Calculations on Ag<sub>4</sub>AlIn<sub>3</sub>Se<sub>8</sub> [C2, No. 5] with HSE yield a density of 5.445 g/cm³, a mean distance to the nearest neighbour of 2.553 Å, a lattice constant a of 8.666 Å, a lattice constant b of 11.65 Å, a lattice constant c of 8.669 Å and a β of the conventional cell of 89.99 °.
With r²SCAN, we obtain for ScAl<sub>3</sub>Ir<sub>2</sub>CoNi [Cm, No. 8] a density of 9.692 g/cm³, a mean distance to the nearest neighbour of 2.537 Å, a mean distance from Sc to its 8 nearest neighbours of 2.635 Å and a mean distance from Al to its 8 nearest neighbours of 2.587 Å.
With r²SCAN, we obtain for W3IrPtAl3 [P3] a density of 13.98 g/cm³, a mean distance to the nearest neighbour of 2.515 Å, a lattice constant a of 6.976 Å, a lattice constant c of 8.624 Å and a mean distance from W to its 12 nearest neighbours of 2.828 Å.
Calculations on Eu<sub>2</sub>BiSb<sub>2</sub> [Immm, No. 71] with GGA-PBEsol yield a density of 8.460 g/cm³, a mean distance to the nearest neighbour of 3.184 Å and a mean distance from Eu to its 8 nearest neighbours of 3.321 Å.
Calculations on Zn<sub>4</sub>In<sub>4</sub>GaGe<sub>3</sub> [P1, No. 1] with GGA-PBEsol yield a density of 7.136 g/cm³, a mean distance to the nearest neighbour of 2.670 Å, a lattice constant a of 5.461 Å, a lattice constant b of 6.226 Å, a lattice constant c of 7.683 Å and a mean distance from Ga to its 4 nearest neighbours of 2.687 Å.
With r²SCAN, we obtain for Sc<sub>6</sub>IrTeSe [P-62c, No. 190] a density of 5.809 g/cm³, a mean distance to the nearest neighbour of 2.833 Å, a lattice constant a of 7.621 Å, a lattice constant c of 7.599 Å, a mean distance from Te to its 9 nearest neighbours of 3.004 Å and a mean distance from Se to its 9 nearest neighbours of 2.979 Å.
Calculations on Sc<sub>2</sub>Cu<sub>4</sub>Ni<sub>2</sub>Ge [C2/m, No. 12] with r²SCAN yield a density of 7.090 g/cm³, a mean distance to the nearest neighbour of 2.416 Å, a lattice constant a of 8.609 Å, a lattice constant b of 5.082 Å, a lattice constant c of 5.794 Å and a β of the conventional cell of 99.21 °.
Calculations on TlHgInBr6 [P312] with r²SCAN yield a density of 5.218 g/cm³, a mean distance to the nearest neighbour of 2.785 Å, a lattice constant a of 7.138 Å and a mean distance from Br to its 2 nearest neighbours of 2.767 Å.
Calculations on Ti5N [C2/c] with r²SCAN yield a density of 4.662 g/cm³, a mean distance to the nearest neighbour of 2.063 Å, a lattice constant a of 9.952 Å, a lattice constant b of 5.126 Å, a lattice constant c of 7.581 Å and a β of the conventional cell of 111.0 °.
With GGA-PBEsol, we obtain for KNaLiNiO<sub>2</sub> [I-4m2, No. 119] a density of 3.033 g/cm³, a mean distance to the nearest neighbour of 2.093 Å, a mean distance from Na to its 4 nearest neighbours of 2.254 Å and a mean distance from Li to its 4 nearest neighbours of 2.254 Å.
With rVV10, we obtain for Co<sub>2</sub>CrS<sub>4</sub> [P-42m, No. 111] a density of 3.724 g/cm³, a mean distance to the nearest neighbour of 2.168 Å, a lattice constant a of 5.192 Å, a lattice constant c of 4.932 Å and a mean distance from Co to its 4 nearest neighbours of 2.188 Å.
With r²SCAN, we obtain for LiZrAu4 [F-43m] a density of 13.04 g/cm³, a mean distance to the nearest neighbour of 2.864 Å, a lattice constant a of 7.671 Å and a mean distance from Au to its 6 nearest neighbours of 2.712 Å.
Calculations on HfTiMo<sub>2</sub>W<sub>2</sub>O<sub>18</sub> [I4mm, No. 107] with r²SCAN yield a density of 5.090 g/cm³, a mean distance to the nearest neighbour of 1.851 Å, a mean distance from Ti to its 5 nearest neighbours of 1.860 Å and a mean distance from Hf to its 5 nearest neighbours of 2.031 Å.
With HSE, we obtain for Sr6Co2C6P5N [Pm] a density of 3.362 g/cm³, a mean distance to the nearest neighbour of 1.959 Å, a lattice constant a of 9.115 Å, a lattice constant b of 5.802 Å, a lattice constant c of 9.408 Å and a β of the conventional cell of 118.6 °.
With r²SCAN, we obtain for MnFeAu<sub>8</sub>Zn<sub>6</sub> [I4/mmm, No. 139] a density of 13.71 g/cm³, a mean distance to the nearest neighbour of 2.729 Å, a lattice constant a of 4.361 Å, a lattice constant c of 26.48 Å, a mean distance from Mn to its 8 nearest neighbours of 2.749 Å and a mean distance from Fe to its 8 nearest neighbours of 2.749 Å.
With GGA-PBEsol, we obtain for Pd2AgAuSb8 [I4/mmm] a density of 8.412 g/cm³, a mean distance to the nearest neighbour of 2.856 Å, a lattice constant a of 6.592 Å, a lattice constant c of 13.55 Å, a mean distance from Au to its 8 nearest neighbours of 2.913 Å and a mean distance from Ag to its 8 nearest neighbours of 2.928 Å.